First-principles data

Calculations on the (110) facet of intermetallic LuCo₂Zn₄ (I4/mmm) with DFT (r2SCAN) yield a surface energy of 1.4 J/m2.